DFT results

[DFT (LDA)] AgIn [P4/mmm], +3.6% biaxial strain parallel to (001), zero out-of-plane strain (remark: without LO-TO splitting): highest optical phonon frequency at Γ = 108 cm⁻¹
[DFT-PBE] HfO4Te [Cmmm] (remark: without LO-TO splitting): highest optical phonon frequency at Γ = 682 cm⁻¹
[PBEsol+D3(BJ)] GaLiO2 [P4/mmm], under uniaxial strain of +1.6% in the [001] direction (remark: without LO-TO splitting): highest optical phonon frequency at Γ = 636 cm⁻¹
[PET-OMAD-S (machine-learned potential)] B2 MgY [Pm-3m] (remark: without LO-TO splitting): highest optical phonon frequency at Γ = 224 cm⁻¹